Calculated properties

We ran r2SCAN on a TiCu2Al/ZnTe(110) stack and found that its interfacial energy is 0.87 J m⁻².